Task: estimate the r²SCAN+D4 result for As₂Se₃ (No. 164).
Answer: calculated smallest valence-to-conduction band gap at the same k-point 0.708 eV
As measured, As2Se3 (phase not stated) has a smallest direct gap of 2.0 eV (single crystal, 300 K, optical absorption).

Q: What does r²SCAN+SOC give for Ir5Al3 (Cmmm) (remark: doubtful: it includes the strain energy of another functional's geometry)?
A: The formation energy per atom is -0.6 eV atom⁻¹.

Task: estimate the r2SCAN result for Ag₂SbAlS₄ (No. 82).
Answer: calculated band gap 1.4 eV

Q: What does r2SCAN give for titanite-type CaGe₂O₅ (No. 15) (+2% biaxial strain in the (001) plane, other dimensions held)?
A: The lowest q = 0 optical phonon frequency ν_opt (minus sign if imaginary) is 87.85 cm^-1, the mean high-frequency relative permittivity is 3.562 and the directionally averaged long-wavelength refractive index is 1.887.

Task: estimate the rigid-ion Morse (force field) result for Ca₂MnO₃ (No. 71).
Answer: atomic volume 13 Å³ per atom

Q: What does PBEsol give for GaVO₄ (No. 12)?
A: The atomic volume is 11 Å³ per atom.

Q: What does PET-OMAD-S (machine-learned potential) give for Ru₃TiAl₂ (No. 164)?
A: The formation energy per atom is -0.7 eV atom⁻¹.

Task: estimate the MS0 result for Cu2SnS3 (Cmc21).
Answer: formation energy per atom -0.3 eV atom⁻¹
When Cu2SnS3 (phase not stated) is measured, the formation enthalpy is -263.79 kJ/mol (298 K, from measured reaction enthalpy plus reference data).